DFT results

## Li3YSb2 (P-3m1), (0001) surface
r2SCAN+rVV10 results
surface energy: 0.61 J/m2

## Cd2OSe (I-42d), (102) facet
DFT (r2SCAN) results
surface energy: 0.51 J/m2

## CdZnAs4 (Pc), (001) surface
DFT (r2SCAN) results
surface energy: 0.39 J/m2

## Pa2Si2O9 (Pmmn), (101) facet
DFT (r2SCAN) results
surface energy: 0.73 J/m2

## HfWRe2N6 (Cmcm), (113) facet
DFT (r2SCAN) results
remark: may be polar
surface energy: 2.48 J/m2

## ScBO3 (C2/c), (010) surface
DFT (r2SCAN) results
surface energy: 0.90 J/m2

## CdSiSb2 (I-42d), (110) facet
DFT (r2SCAN) results
surface energy: 0.50 J/m2

## Zr6TaSbO17 (Ima2), (411) facet
DFT (r2SCAN) results
surface energy: 1.58 J/m2

## Y3Ni2B2N3 (I4/mmm), (112) surface, no spin
DFT (r2SCAN) results
surface energy: 1.46 J/m2

## MnRhSn (P63/mmc), (11-24) facet
DFT (r2SCAN) results
surface energy: 1.24 J/m2

## Hf5Si3B (P63/mcm), (0001) surface
DFT (r2SCAN) results
surface energy: 2.19 J/m2

## Ba5In2Se8 (Fmm2), (110) facet
DFT (r2SCAN) results
surface energy: 0.34 J/m2

## LaFeC2 (Amm2), (102) facet
DFT (r2SCAN) results
surface energy: 1.38 J/m2

## LiGaAs4 (P41), (101) facet
DFT (r2SCAN) results
remark: may be polar
surface energy: 0.61 J/m2

## InAl4P5 (I-4), (120) surface
DFT (r2SCAN) results
surface energy: 0.97 J/m2

## SbAsTe2S (R3m), (0001) facet
r2SCAN+rVV10 results
surface energy: 0.17 J/m2